- SiH₃* on Si-terminated CoSi₂(111) precovered with 16.1 Si*/nm², supercell area of 1.12 nm²: r2SCAN+rVV10//rev-vdW-DF2 (remark: the same calculation in rev-vdW-DF2 missed its lab check on clean surfaces) formation energy with SiH₄(g) and H₂(g) as reference states -0.81 eV, ΔE_ads relative to the clean surface (positive = weaker adsorption) 0.20 eV
- CHC adsorbed on Al-terminated γ-TiAl(110): r2SCAN+rVV10//rev-vdW-DF2 (remark: the same calculation in rev-vdW-DF2 missed its lab check; the slab's lower magnetic state isn't used) formation energy with CH₄(g) and H₂(g) as reference states 2.32 eV
- CHC* on I-precovered Ru(0001), 5.9 I nm⁻², supercell area of 1.02 nm²: r2SCAN+rVV10//rev-vdW-DF2 (remark: the same calculation in rev-vdW-DF2 missed its lab check on clean surfaces) formation energy with CH₄(g) and H₂(g) as reference states 3.27 eV, ΔE_ads relative to the clean surface (positive = weaker adsorption) 1.28 eV
- adsorbed SiH on Mo(110) with preadsorbed SiCl at 7.1 per nm², supercell area of 1.12 nm²: rev-vdW-DF2 (remark: this method missed its lab check on clean surfaces) formation energy with SiH₄(g) and H₂(g) as reference states -0.85 eV, ΔE_ads relative to the clean surface (positive = weaker adsorption) 0.65 eV
- interstitial O in amorphous In-Ga-Zn oxide (In:Ga:Zn = 1:4:1), at a site where it rests at charge 0 as a peroxide ion, with O bonded to Ga at 1.96 Å, In at 2.28 Å, and O bonded to Ga at 1.97 Å, Ga at 2.11 Å, Fermi level at the conduction band minimum, against ½O2: DD-PBE0 (remark: a learned potential made the glass; not checked against measurements, and a related check on crystals missed; one site in one model) formation energy at charge 0 0.76 eV, formation energy at charge -2 -2.26 eV
- an O vacancy near the interface of amorphous HfO2 on amorphous InGaZn4O7, 6.6 Å into the amorphous InGaZn4O7 from interface 2, at a site bonded to 1 Ga + 1 In + 2 Zn, Fermi level at the VBM of amorphous InGaZn4O7, against O2 molecules: r2SCAN (remark: one site in one model; a lower structure may be missing; not checked against measurements) formation energy of the defect with charge q = +2 0.84 eV
- CH₃C(O)CHCHCHCH_ads on rhodium (211): RPBE//rev-vdW-DF2 (remark: the same calculation in rev-vdW-DF2 missed its lab check) formation energy relative to CH₄(g), H₂O(g) and H₂(g) 7.12 eV
- CoI_ads on cobalt (0001): optB88-vdW//rev-vdW-DF2 (remark: the same calculation in rev-vdW-DF2 missed its lab check) energy of formation from Co(s), HI(g) and H₂(g) -1.03 eV